| formula | symmetry | case | method | remark | result | measured |
|---|---|---|---|---|---|---|
| L12 LuPd3 | - | - | r2SCAN+rVV10 | doubtful | density of states within about 0.2 eV of the Fermi level 0.512 states/eV per atom | - |
| β-Fe2PO5 | I41/amd | -1% biaxial strain in the (001) plane | GGA-PBEsol | - | magnetic moment 0.00 μB/atom | - |
| MnFeNi2 | Pmmm | +2% biaxial strain in the (100) plane | MEAM (force field) | - | energy relative to the unstrained cell 8.361 meV/atom; mean in-plane stress, positive in tension 5.667 GPa | - |
| tantala (Ta2O5) | Pmmn, orthorhombic | under uniaxial strain of -1.5% in the [001] direction | GGA-PBE | - | electron effective mass 0.40 m_e | - |
| PbTiCl3I3 | - | free-standing 2D crystal, in-plane εxx = εyy = +0.8% | GGA-PBEsol | - | energy relative to the unstrained cell -0.055 meV/atom; mean in-plane stress, positive in tension 0.113 N/m | - |
| Mo3Al5 | P4/mmm, tetragonal | - | GGA-PBE | - | volume 15.3 Å³/atom | - |
| NbW2MoS8 | P3m1, trigonal | - | GFN1-xTB (tight binding) | - | elastic constant C33 88.53 GPa; elastic constant C44 2.73 GPa | - |
| w-aluminum nitride | - | under uniaxial strain of -0.5% in the [1-100] direction | GGA-PBEsol | - | lowest optical phonon at the zone centre (negative if imaginary) 233.9 cm⁻¹; mean electronic relative permittivity 4.560 | unstrained AlN (P63mc): electronic permittivity = 4.6 |